Computed values

Hf2Cr3CN4 [R-3m, no. 166] was studied in DFT (r2SCAN), where its net magnetization equals 0.86 μB/atom.
Within DFT (PBE), SrNiSi2O6 [C2/c] (on the lattice of CaNiSi2O6) is found to have a net magnetization of 0.20 μB/atom.